DFT results

orthorhombic Ba<sub>3</sub>N<sub>4</sub>W (#62)
functional: r²SCAN
mean electron effective mass: 1.60 m_e

cubic ordered Ga<sub>0.25</sub>Al<sub>0.75</sub>As (#215)
functional: r²SCAN
gap slope with pressure: 45.5 meV/GPa
computed gap slope with log volume: -3.41 eV
hydrostatic bulk modulus: 75.0 GPa

SrLa5F17 (Cm)
functional: r²SCAN
energy above hull: 28 meV/atom
cohesive energy: 6.03 eV/atom
density: 5.58 g/cm³

orthorhombic AuHfZnZr (#38)
functional: r²SCAN
states at the Fermi level per eV per atom of its element (Hf 5d): 1.27
states at the Fermi level per eV per atom of its element (Zr 4d): 1.25
states at the Fermi level per eV per atom of its element (Au 5d): 0.14
states at the Fermi level per eV per atom of its element (Zn 3d): 0.023

MgSO4 (Pnma)
functional: r²SCAN
nearest neighbours (S–O): 1.46 Å
nearest neighbours (Mg–O): 2.01 Å

monoclinic F<sub>5</sub>HgMgNa (#15)
functional: r²SCAN
electron density of states mass: 0.80 m_e
effective density of conduction states at 300 K: 1.8e+19 per cm³
distance to the next conduction band: 2.08 eV
hole mass: 12 m_e
hole density of states mass: 14 m_e
effective density of valence states at 300 K: 1.4e+21 per cm³

cubic NiSiV<sub>6</sub> (#200)
functional: r²SCAN
permittivity at 633 nm (ε1): -11
permittivity at 633 nm (ε2): 34

orthorhombic Pd<sub>2</sub>Pt<sub>3</sub>W (#65)
functional: r²SCAN
elastic constant (C11): 345 GPa
elastic constant (C12): 210 GPa
elastic constant (C13): 203 GPa
elastic constant (C22): 357 GPa
elastic constant (C23): 205 GPa
elastic constant (C33): 362 GPa

orthorhombic Ag<sub>2</sub>HgS<sub>4</sub>Si (#31)
functional: HSE06
computed least direct gap: 1.66 eV
computed band gap with spin-orbit coupling: 1.65 eV
computed least direct gap with spin-orbit coupling: 1.65 eV

monoclinic Ge<sub>2</sub>O<sub>27</sub>W<sub>9</sub> (#8)
functional: r²SCAN+U
density: 6.75 g/cm³

GeAt2 (R-3m)
functional: HSE06
computed band gap: 1.76 eV

orthorhombic MoTi (#65)
functional: r²SCAN
mean Bader basin volume (Ti): 12.0 Å³
mean Bader basin volume (Mo): 20.2 Å³

orthorhombic AcAsO<sub>2</sub>Zr (#63)
functional: r²SCAN
remark: metallic, and in good metals electrons carry most of the heat
bulk over shear modulus: 1.76
longitudinal sound speed: 5.24 km/s
transverse sound speed: 2.98 km/s
mean sound speed: 3.31 km/s
Debye temperature: 374 K
minimum lattice thermal conductivity: 0.90 W/(m K)

monoclinic BaF<sub>8</sub>In<sub>2</sub>Ti (#10)
functional: r²SCAN+U
hole mass (along b): 0.67 m_e
hole mass (at 11° from the normal to the bc plane): 1.6 m_e
hole mass (at 11° from c): 8.1 m_e

TlMnMoF6 (P-31c)
functional: r²SCAN+U
other spins edge below the valence band top: 1.63 eV
other spins edge above the conduction band bottom: 0.31 eV

Ti3GaN (P4/mbm)
functional: r²SCAN
mean Bader basin volume (Ti): 11.1 Å³
mean Bader basin volume (Ga): 23.6 Å³
mean Bader basin volume (N): 11.5 Å³

TlTiF5 (Imma)
functional: r²SCAN
mean Bader charge (Tl): 0.94 e
mean Bader charge (Ti): 2.54 e
mean Bader charge (F): -0.70 e

tetragonal Ga<sub>5</sub>Ni<sub>2</sub>Zr (#139)
functional: r²SCAN
shear modulus: 72.4 GPa
Young's modulus: 182 GPa
Poisson ratio: 0.26
density: 7.98 g/cm³
hydrostatic bulk modulus: 126 GPa
universal anisotropy index: 0.06

monoclinic C<sub>3</sub>Mo<sub>2</sub>P<sub>3</sub>Zr<sub>4</sub> (#15)
functional: r²SCAN
volume: 14.5 Å³/atom

YGeSe (P4/nmm)
functional: r²SCAN
interband ε2 (0.5 eV): 7.5
interband ε2 (0.75 eV): 9.5
interband ε2 (1 eV): 7.2
interband ε2 (1.25 eV): 16
interband ε2 (1.5 eV): 11
interband ε2 (2 eV): 4.6

triclinic Ag<sub>3</sub>AsMo<sub>3</sub>O<sub>13</sub> (#2)
functional: r²SCAN
mean Bader basin volume (Ag): 19.1 Å³
mean Bader basin volume (Mo): 9.2 Å³
mean Bader basin volume (As): 7.6 Å³
mean Bader basin volume (O): 13.6 Å³

RbRh2BiSb (I4mm)
functional: r²SCAN+rVV10
volume: 26.4 Å³/atom

trigonal CsF<sub>6</sub>NaNb (#163)
functional: r²SCAN
field gradient Vzz (Cs): -5.52 ×10²¹ V/m²
field gradient's asymmetry (Cs): 0.00
quadrupole coupling size (Cs): 0.458 MHz
highest NQR line (Cs): 0.098 MHz
field gradient Vzz (Na): 0.77 ×10²¹ V/m²
field gradient's asymmetry (Na): 0.00

monoclinic BaCF (#12)
functional: r²SCAN
bulk modulus: 48 GPa